DFT results

Formula & Case & Method & Remark & Result \\
\hline
m-ZrO2 & oxygen-site chlorine, charge +2, spin 1/2, on the O site with 3 Zr at a mean 2.09 Å, about C1 symmetry, nucleus: O with 3 Zr at 2.15 to 2.33 Å and 1 Cl at 2.40 Å, with the most spin & r²SCAN on HSE06 geometries & this charge is never the stable one & ¹⁷O NQCC -11.0 MHz; N↑ − N↓ in the atom's Voronoi cell 0.656 electrons \\
zincite (ZnO) & aluminum-vacancy pair (Al_Zn–V_Zn), charge +1, spin 1, about Cs symmetry, nucleus: O with 4 Zn at 1.95 to 1.99 Å, 3.02 Å from the atom with the most spin, mean of 2 alike & r²SCAN on HSE06 geometries & - & ¹⁷O NQCC -0.74 MHz; N↑ − N↓ in the atom's Voronoi cell 0.048 electrons \\
corundum (Al2O3) & germanium-hydrogen pair (Ge_Al–H_i), charge +1, spin 1/2, about C1 symmetry, nucleus: O with 3 Al at 1.84 to 1.96 Å and 1 Ge at 1.94 Å, 1.94 Å from the atom with the most spin & r²SCAN on HSE06 geometries & this charge is never the stable one & ¹⁷O NQCC 2.87 MHz; N↑ − N↓ in the atom's Voronoi cell 0.124 electrons \\
monoclinic Ga2O3 & gallium-site copper, charge -1, spin 1/2, on the Ga site with 6 O at a mean 2.00 Å, about C1 symmetry, nucleus: O with 3 Ga at 1.84 to 2.02 Å and 1 Cu at 2.21 Å, 2.21 Å from the atom with the most spin & hybrid DFT (HSE06) & the sign means little, as η is near 1 & ¹⁷O NQCC 3.31 MHz; electric field gradient asymmetry parameter 0.98 \\